formula	space group	theory	result
Re3Se4Cl	P-1	r2SCAN+rVV10	bulk modulus K 37 GPa
CuMn3Po4	Pccm, no. 49	DFT-r2SCAN	volume per atom 30.6 Å^3/atom